Simulation summary

Calculations on the Hf₂TcZn (100) surface [Fm3̄m, #225] with r2SCAN yield a specific surface energy of 2.37 J m⁻².
With r2SCAN, we obtain for the W₅Mn₄Ru (203) surface [P4/mmm, #123] a specific surface energy of 2.69 J m⁻².